[ωB97M-V/SMD//B3LYP-D4] first TS in the Ga-N bond-breaking reaction of H2PO4⁻(aq) with the GaN model cluster Ga(OH)2(H2O)-NHGa(OH)2(H2O), 3 further explicit waters, etchant at 1 mol/L, a path on which the metal first binds the new group; at this point: Ga-O forms: bond order (Wiberg) of the nascent Ga–O bond = 0.20
[ωB97M-V/SMD//B3LYP-D4] intermediate in the aqueous cleavage of the Ga-O bond of Ga(OH)2(H2O)-OGa(OH)2(H2O) (a cluster model of Ga2O3) by HO2⁻ (keeping its O-O bond), 3 further explicit waters, etchant at 1 mol/L, a path on which the metal first binds the new group; at this point: with the bond whole and a new group other than water on the metal: Wiberg bond index of the Ga–O bond to the leaving group = 0.50, intrinsic atomic orbital (IAO) charge on the Ga center = 1.36 e, IAO partial charge of the leaving oxygen atom = -0.84 e